Calculated properties

r2SCAN+rVV10 run on clean W(110) surface, band of the C-O stretch of O bonded to C and two W (one mode per cell) at the reacting site after the step Ru(dmbd)(CO)3 → Ru(dmbd)(CO)2* + CO* (dmbd = 2,3-dimethylbutadiene), cell area 1.1 nm² (remark: not checked against measurements; the product may have lower forms) finished: infrared intensity (per cell, field normal to the surface) = 4.5 km/mol